Task: estimate the TASK result for an O vacancy with added N near the interface of amorphous Al2O3 on β-Ga2O3(-201) (1.1 Å into the amorphous Al2O3 from interface 1) (remark: one site in one model; shallow levels aren't counted).
Answer: lowest-formation-energy charge state, EF at VBM of β-Ga2O3 2 e and most stable charge state q with Fermi level at the conduction-band minimum of β-Ga2O3 -1 e